Computed values

amorphous indium gallium zinc oxide with an atomic ratio of In:Ga:Zn = 2:1:3, In atom (bonded to 5 O at 2.06 to 2.27 Å), pristine, quenched model 1 by r2SCAN with semicore states (remark: such values missed their lab check, which had only other elements; a learned potential made the glass) => nuclear quadrupole interaction constant C_Q(¹¹⁵In) -254 MHz
amorphous In-Ga-O with In:Ga = 3:1, In atom (bonded to 6 O; 3.68 Å from the defect) at an O vacancy holding one H (charge +1; as H on metal; the missing O was bonded to 3 In; nearest metals In at 2.0 Å, In at 2.1 Å, In at 2.2 Å, In at 3.7 Å and In at 3.7 Å) by LAK on r2SCAN geometries (remark: such values missed their lab check, which had only other elements; a learned potential made the glass) => nuclear quadrupole interaction constant C_Q(¹¹⁵In) -245 MHz
amorphous indium gallium zinc oxide with an atomic ratio of In:Ga:Zn = 1:1:4, In atom (bonded to 6 O; 3.50 Å from the defect) at interstitial H (charge -1; as H on metal; nearest metals Zn at 1.7 Å, In at 1.8 Å, Zn at 2.6 Å, Ga at 3.2 Å and Zn at 3.2 Å) by r2SCAN meta-GGA (remark: such values missed their lab check, which had only other elements; a learned potential made the glass; usually not the lowest form at this charge) => nuclear quadrupole interaction constant C_Q(¹¹⁵In) -346 MHz, asymmetry parameter η of the electric field gradient tensor 0.57
amorphous In-Zn oxide (In:Zn = 5:1), In atom (bonded to 5 O; 3.50 Å from the defect) at interstitial H (charge -1; as H on metal; nearest metals In at 1.9 Å, In at 2.0 Å, In at 2.2 Å, In at 3.2 Å and Zn at 3.3 Å) by r2SCAN meta-GGA (remark: such values missed their lab check, which had only other elements; a learned potential made the glass; usually not the lowest form at this charge) => nuclear quadrupole interaction constant C_Q(¹¹⁵In) -319 MHz, asymmetry parameter η of the electric field gradient tensor 0.73
low-density a-InGaZnO4 model with ρ = 5.53 g·cm⁻³, In atom (bonded to 5 O at 2.01 to 2.27 Å), pristine, quenched model 5 by r2SCAN with semicore states (remark: such values missed their lab check, which had only other elements; a learned potential made the glass) => nuclear quadrupole interaction constant C_Q(¹¹⁵In) -263 MHz
amorphous indium gallium zinc oxide with an atomic ratio of In:Ga:Zn = 3:1:2, In atom (bonded to 5 O; 3.55 Å from the defect) at interstitial H (charge -1; as H on metal; nearest metals In at 1.7 Å, Ga at 2.9 Å, In at 3.0 Å, In at 3.4 Å and In at 3.4 Å) by HSE06 on r2SCAN geometries (remark: such values missed their lab check, which had only other elements; a learned potential made the glass; usually not the lowest form at this charge) => nuclear quadrupole interaction constant C_Q(¹¹⁵In) 136 MHz
amorphous indium gallium zinc oxide with an atomic ratio of In:Ga:Zn = 4:2:3, In atom (bonded to 5 O; 2.63 Å from the defect) at interstitial H (charge +1; as a hydroxyl; nearest metals In at 2.6 Å, In at 2.6 Å, In at 2.7 Å, Ga at 2.8 Å and In at 3.0 Å) by HSE06 on r2SCAN geometries (remark: such values missed their lab check, which had only other elements; a learned potential made the glass; the sign means little, as η is near 1) => nuclear quadrupole interaction constant C_Q(¹¹⁵In) 248 MHz
amorphous In2O3, In atom (bonded to 6 O at 2.10 to 2.32 Å), defect-free, quenched sample 4 by r2SCAN with semicore states (remark: such values missed their lab check, which had only other elements; a learned potential made the glass) => nuclear quadrupole interaction constant C_Q(¹¹⁵In) 194 MHz